crystal  space group  system  theory  remark  result
bcc vanadium  -  r2SCAN structure  r2SCAN + Boltzmann transport with a constant mean free path  this method missed its lab check  ordinary RH at 295 K (low-field limit, negative if electron-like) 0.692 ×10⁻¹⁰ m³/C
CuAl2-type dichromium boride  -  r2SCAN structure  LAK + Boltzmann transport with a constant mean free path  the same calculation in r2SCAN missed its lab check; the lattice has imaginary phonons at 295 K in one or more functionals; a component's sign depends on the scattering that is assumed; so anisotropic that a polycrystal's value can lie far from the mean  ordinary Hall effect (OHE) coefficient in a weak a-axis magnetic field at 295 K (negative for electrons) -3.14 ×10⁻¹⁰ m³/C; ordinary part of the weak-field Hall coefficient at 295 K for H//c (RH < 0 if electron-like) -0.527 ×10⁻¹⁰ m³/C; 295 K ordinary Hall coeff. (low field, avg. over directions, − for electrons, + for holes) -2.27 ×10⁻¹⁰ m³/C
Li7Ge2  Cmmm, No. 65  r2SCAN structure, axes c < a < b  PBEsol + Boltzmann transport with a constant relaxation time  the same calculation in r2SCAN missed its lab check on Hall coefficients for a constant mean free path; so anisotropic that a polycrystal's value can lie far from the mean  ordinary Hall effect (OHE) coefficient in a weak a-axis magnetic field at 295 K (negative for electrons) -6.21 ×10⁻¹⁰ m³/C; normal Hall coefficient at 295 K (low field along b, negative for n-type conduction) -2.07 ×10⁻¹⁰ m³/C; ordinary part of the weak-field Hall coefficient at 295 K for H//c (RH < 0 if electron-like) -1.42 ×10⁻¹⁰ m³/C; 295 K ordinary Hall coeff. (low field, avg. over directions, − for electrons, + for holes) -3.23 ×10⁻¹⁰ m³/C
Li5Tl2  R-3m, No. 166  r2SCAN structure  PBEsol + Boltzmann transport with a constant mean free path  the same calculation in r2SCAN missed its lab check; a component's sign depends on the scattering that is assumed  ordinary Hall effect (OHE) coefficient in a weak a-axis magnetic field at 295 K (negative for electrons) 1.07 ×10⁻¹⁰ m³/C; ordinary part of the weak-field Hall coefficient at 295 K for H//c (RH < 0 if electron-like) 1.08 ×10⁻¹⁰ m³/C; 295 K ordinary Hall coeff. (low field, avg. over directions, − for electrons, + for holes) 1.07 ×10⁻¹⁰ m³/C
Sc5Rh2In4  Pbam  r2SCAN structure, axes c < a < b  r2SCAN + spin-orbit coupling + Boltzmann transport with a constant relaxation time  the same calculation in r2SCAN missed its lab check on Hall coefficients for a constant mean free path; a component's sign depends on the scattering that is assumed; so anisotropic that a polycrystal's value can lie far from the mean  ordinary Hall effect (OHE) coefficient in a weak a-axis magnetic field at 295 K (negative for electrons) 0.043 ×10⁻¹⁰ m³/C; normal Hall coefficient at 295 K (low field along b, negative for n-type conduction) -0.125 ×10⁻¹⁰ m³/C; ordinary part of the weak-field Hall coefficient at 295 K for H//c (RH < 0 if electron-like) -6.18 ×10⁻¹⁰ m³/C; 295 K ordinary Hall coeff. (low field, avg. over directions, − for electrons, + for holes) -2.09 ×10⁻¹⁰ m³/C
Li13Sn5  P-3m1, No. 164  r2SCAN structure  r2SCAN + Boltzmann transport with a constant relaxation time  this method missed its lab check on Hall coefficients for a constant mean free path; so anisotropic that a polycrystal's value can lie far from the mean  ordinary Hall effect (OHE) coefficient in a weak a-axis magnetic field at 295 K (negative for electrons) 3.92 ×10⁻¹⁰ m³/C; ordinary part of the weak-field Hall coefficient at 295 K for H//c (RH < 0 if electron-like) 2.63 ×10⁻¹⁰ m³/C; 295 K ordinary Hall coeff. (low field, avg. over directions, − for electrons, + for holes) 3.49 ×10⁻¹⁰ m³/C
Y3Ni4B4C3  I4/mmm, No. 139  r2SCAN structure  PBEsol + Boltzmann transport with a constant mean free path  the same calculation in r2SCAN missed its lab check  ordinary Hall effect (OHE) coefficient in a weak a-axis magnetic field at 295 K (negative for electrons) -4.96 ×10⁻¹⁰ m³/C; ordinary part of the weak-field Hall coefficient at 295 K for H//c (RH < 0 if electron-like) -6.73 ×10⁻¹⁰ m³/C; 295 K ordinary Hall coeff. (low field, avg. over directions, − for electrons, + for holes) -5.55 ×10⁻¹⁰ m³/C
dizirconium silicide  I4/mcm, No. 140  r2SCAN structure  PBEsol + Boltzmann transport with a constant relaxation time  the same calculation in r2SCAN missed its lab check on Hall coefficients for a constant mean free path; a component's sign depends on the scattering that is assumed; so anisotropic that a polycrystal's value can lie far from the mean  ordinary Hall effect (OHE) coefficient in a weak a-axis magnetic field at 295 K (negative for electrons) 0.673 ×10⁻¹⁰ m³/C; ordinary part of the weak-field Hall coefficient at 295 K for H//c (RH < 0 if electron-like) 13.6 ×10⁻¹⁰ m³/C; 295 K ordinary Hall coeff. (low field, avg. over directions, − for electrons, + for holes) 4.97 ×10⁻¹⁰ m³/C
Mg2Cu  Fddd, No. 70  r2SCAN structure, axes a < b < c  r2SCAN + Boltzmann transport with a constant relaxation time  this method missed its lab check on Hall coefficients for a constant mean free path  ordinary Hall effect (OHE) coefficient in a weak a-axis magnetic field at 295 K (negative for electrons) 0.299 ×10⁻¹⁰ m³/C; normal Hall coefficient at 295 K (low field along b, negative for n-type conduction) 0.189 ×10⁻¹⁰ m³/C; ordinary part of the weak-field Hall coefficient at 295 K for H//c (RH < 0 if electron-like) -2.18 ×10⁻¹⁰ m³/C; 295 K ordinary Hall coeff. (low field, avg. over directions, − for electrons, + for holes) -0.563 ×10⁻¹⁰ m³/C
Ni3Sn-type ZrNi3  -  r2SCAN structure  HSE06 + Boltzmann transport with a constant relaxation time  the same calculation in r2SCAN missed its lab check on Hall coefficients for a constant mean free path; a component's sign depends on the scattering that is assumed; so anisotropic that a polycrystal's value can lie far from the mean  ordinary Hall effect (OHE) coefficient in a weak a-axis magnetic field at 295 K (negative for electrons) 12.8 ×10⁻¹⁰ m³/C; ordinary part of the weak-field Hall coefficient at 295 K for H//c (RH < 0 if electron-like) 38.9 ×10⁻¹⁰ m³/C; 295 K ordinary Hall coeff. (low field, avg. over directions, − for electrons, + for holes) 21.5 ×10⁻¹⁰ m³/C
YNi4Si  Cmmm  r2SCAN structure, axes c < a < b  LAK + Boltzmann transport with a constant relaxation time  the same calculation in r2SCAN missed its lab check on Hall coefficients for a constant mean free path  ordinary Hall effect (OHE) coefficient in a weak a-axis magnetic field at 295 K (negative for electrons) 0.306 ×10⁻¹⁰ m³/C; normal Hall coefficient at 295 K (low field along b, negative for n-type conduction) 0.146 ×10⁻¹⁰ m³/C; ordinary part of the weak-field Hall coefficient at 295 K for H//c (RH < 0 if electron-like) -0.654 ×10⁻¹⁰ m³/C; 295 K ordinary Hall coeff. (low field, avg. over directions, − for electrons, + for holes) -0.067 ×10⁻¹⁰ m³/C
ScPdZn  Cmcm, No. 63  r2SCAN structure, axes a < c < b  r2SCAN + Boltzmann transport with a constant mean free path  this method missed its lab check; the mean Hall coefficient's sign depends on the scattering that is assumed; the bands' parts of the mean Hall coefficient nearly cancel, so unequal scattering could change even its sign  ordinary Hall effect (OHE) coefficient in a weak a-axis magnetic field at 295 K (negative for electrons) 0.210 ×10⁻¹⁰ m³/C; normal Hall coefficient at 295 K (low field along b, negative for n-type conduction) 0.499 ×10⁻¹⁰ m³/C; ordinary part of the weak-field Hall coefficient at 295 K for H//c (RH < 0 if electron-like) -0.040 ×10⁻¹⁰ m³/C; 295 K ordinary Hall coeff. (low field, avg. over directions, − for electrons, + for holes) 0.223 ×10⁻¹⁰ m³/C
ZrCuSiP  P4/nmm  r2SCAN structure  r2SCAN + spin-orbit coupling + Boltzmann transport with a constant relaxation time  the same calculation in r2SCAN missed its lab check on Hall coefficients for a constant mean free path; a component's sign depends on the scattering that is assumed; so anisotropic that a polycrystal's value can lie far from the mean  ordinary Hall effect (OHE) coefficient in a weak a-axis magnetic field at 295 K (negative for electrons) -8.60 ×10⁻¹⁰ m³/C; ordinary part of the weak-field Hall coefficient at 295 K for H//c (RH < 0 if electron-like) 3.67 ×10⁻¹⁰ m³/C; 295 K ordinary Hall coeff. (low field, avg. over directions, − for electrons, + for holes) -4.51 ×10⁻¹⁰ m³/C
RuSb  Pnma, No. 62  r2SCAN structure, axes b < a < c  LAK + Boltzmann transport with a constant relaxation time  the same calculation in r2SCAN missed its lab check on Hall coefficients for a constant mean free path; a component's sign depends on the scattering that is assumed  ordinary Hall effect (OHE) coefficient in a weak a-axis magnetic field at 295 K (negative for electrons) 2.15 ×10⁻¹⁰ m³/C; normal Hall coefficient at 295 K (low field along b, negative for n-type conduction) -3.27 ×10⁻¹⁰ m³/C; ordinary part of the weak-field Hall coefficient at 295 K for H//c (RH < 0 if electron-like) 0.916 ×10⁻¹⁰ m³/C; 295 K ordinary Hall coeff. (low field, avg. over directions, − for electrons, + for holes) -0.068 ×10⁻¹⁰ m³/C
PdAsS  P213, No. 198  r2SCAN structure  PBEsol + Boltzmann transport with a constant mean free path  the same calculation in r2SCAN missed its lab check; the mean Hall coefficient's sign depends on the scattering that is assumed  ordinary RH at 295 K (low-field limit, negative if electron-like) 4.59 ×10⁻¹⁰ m³/C
Lu2NiSn6  Cmmm, No. 65  r2SCAN structure, axes a < c < b  HSE06 + Boltzmann transport with a constant relaxation time  the same calculation in r2SCAN missed its lab check on Hall coefficients for a constant mean free path; a component's sign depends on the scattering that is assumed; so anisotropic that a polycrystal's value can lie far from the mean  ordinary Hall effect (OHE) coefficient in a weak a-axis magnetic field at 295 K (negative for electrons) 1.84 ×10⁻¹⁰ m³/C; normal Hall coefficient at 295 K (low field along b, negative for n-type conduction) -0.131 ×10⁻¹⁰ m³/C; ordinary part of the weak-field Hall coefficient at 295 K for H//c (RH < 0 if electron-like) 0.143 ×10⁻¹⁰ m³/C; 295 K ordinary Hall coeff. (low field, avg. over directions, − for electrons, + for holes) 0.616 ×10⁻¹⁰ m³/C
delafossite palladium cobaltate  -  r2SCAN structure  HSE06 + Boltzmann transport with a constant relaxation time  the same calculation in r2SCAN missed its lab check on Hall coefficients for a constant mean free path; the mean Hall coefficient's sign depends on the scattering that is assumed; so anisotropic that a polycrystal's value can lie far from the mean; numerically unsure, as it hardly conducts in one direction  ordinary Hall effect (OHE) coefficient in a weak a-axis magnetic field at 295 K (negative for electrons) -0.138 ×10⁻¹⁰ m³/C; ordinary part of the weak-field Hall coefficient at 295 K for H//c (RH < 0 if electron-like) -2.70 ×10⁻¹⁰ m³/C; 295 K ordinary Hall coeff. (low field, avg. over directions, − for electrons, + for holes) -0.993 ×10⁻¹⁰ m³/C
Li2IrGa  F-43m, No. 216  r2SCAN structure  r2SCAN + Boltzmann transport with a constant relaxation time  this method missed its lab check on Hall coefficients for a constant mean free path; the mean Hall coefficient's sign depends on the scattering that is assumed  ordinary RH at 295 K (low-field limit, negative if electron-like) 0.242 ×10⁻¹⁰ m³/C
ZrCuSi2  P4/nmm  r2SCAN structure  r2SCAN + Boltzmann transport with a constant relaxation time  this method missed its lab check on Hall coefficients for a constant mean free path  ordinary Hall effect (OHE) coefficient in a weak a-axis magnetic field at 295 K (negative for electrons) 4.80 ×10⁻¹⁰ m³/C; ordinary part of the weak-field Hall coefficient at 295 K for H//c (RH < 0 if electron-like) 0.350 ×10⁻¹⁰ m³/C; 295 K ordinary Hall coeff. (low field, avg. over directions, − for electrons, + for holes) 3.32 ×10⁻¹⁰ m³/C
rock-salt YP  Fm-3m  r2SCAN structure  PBEsol + Boltzmann transport with a constant mean free path  the same calculation in r2SCAN missed its lab check  ordinary RH at 295 K (low-field limit, negative if electron-like) -8.74 ×10⁻¹⁰ m³/C
SrHg2  P6/mmm, No. 191  r2SCAN structure  PBEsol + Boltzmann transport with a constant relaxation time  the same calculation in r2SCAN missed its lab check on Hall coefficients for a constant mean free path; the lattice has imaginary phonons at 295 K in one or more functionals; a component's sign depends on the scattering that is assumed  ordinary Hall effect (OHE) coefficient in a weak a-axis magnetic field at 295 K (negative for electrons) 1.12 ×10⁻¹⁰ m³/C; ordinary part of the weak-field Hall coefficient at 295 K for H//c (RH < 0 if electron-like) 12.1 ×10⁻¹⁰ m³/C; 295 K ordinary Hall coeff. (low field, avg. over directions, − for electrons, + for holes) 4.79 ×10⁻¹⁰ m³/C
KAu4Sn2  I-4c2, No. 120  r2SCAN structure  r2SCAN + spin-orbit coupling + Boltzmann transport with a constant relaxation time  the same calculation in r2SCAN missed its lab check on Hall coefficients for a constant mean free path  ordinary Hall effect (OHE) coefficient in a weak a-axis magnetic field at 295 K (negative for electrons) -3.19 ×10⁻¹⁰ m³/C; ordinary part of the weak-field Hall coefficient at 295 K for H//c (RH < 0 if electron-like) 11.1 ×10⁻¹⁰ m³/C; 295 K ordinary Hall coeff. (low field, avg. over directions, − for electrons, + for holes) 1.56 ×10⁻¹⁰ m³/C
YNi2Ge2  I4/mmm  r2SCAN structure  HSE06 + Boltzmann transport with a constant relaxation time  the same calculation in r2SCAN missed its lab check on Hall coefficients for a constant mean free path  ordinary Hall effect (OHE) coefficient in a weak a-axis magnetic field at 295 K (negative for electrons) 1.91 ×10⁻¹⁰ m³/C; ordinary part of the weak-field Hall coefficient at 295 K for H//c (RH < 0 if electron-like) -0.985 ×10⁻¹⁰ m³/C; 295 K ordinary Hall coeff. (low field, avg. over directions, − for electrons, + for holes) 0.948 ×10⁻¹⁰ m³/C
HfOs2  P63/mmc, No. 194  r2SCAN structure  r2SCAN + spin-orbit coupling + Boltzmann transport with a constant mean free path  the same calculation in r2SCAN missed its lab check  ordinary Hall effect (OHE) coefficient in a weak a-axis magnetic field at 295 K (negative for electrons) -2.78 ×10⁻¹⁰ m³/C; ordinary part of the weak-field Hall coefficient at 295 K for H//c (RH < 0 if electron-like) -3.29 ×10⁻¹⁰ m³/C; 295 K ordinary Hall coeff. (low field, avg. over directions, − for electrons, + for holes) -2.95 ×10⁻¹⁰ m³/C